Calculated properties

compound	space group	system	observed	theory	remark	WF [eV]
SnSeTe	-	substitutional As impurity at the Se site in a sheet, dopant: As, 8.33%	-	GGA-PBEsol	doubtful	4.93
tetragonal NbTi₂N₃(001) surface	No. 139	film 6.4 angstroms in thickness	-	GGA-PBEsol	-	3.14
RuFe2Ni	P4/mmm	(110) surface, 4.2 Å film	-	GGA-PBE	-	4.72
rhombohedral Al₄GaSb₅(11-20) surface	No. 160	film 6.5 angstroms in thickness	-	LDA	doubtful	4.89
HfZr2TiO8	Cmmm	(010) surface, 3.4 Å film	-	r²SCAN	-	5.70
monoclinic Sn₂TiSe₆	No. 12	ultrathin sheet, 2-layer	-	PBE+D3(BJ)	-	5.65
rhombohedral AuCoSi₄(11-20) surface	No. 166	film 3.9 angstroms in thickness	-	LDA	-	4.96
rhombohedral Fe₂O₃(0001) surface	No. 167	film 6.6 angstroms in thickness	Fe2O3 (α, R-3c): work function 5.4 eV (single crystal, (0001) face, polished and annealed)	GGA-PBEsol	-	4.05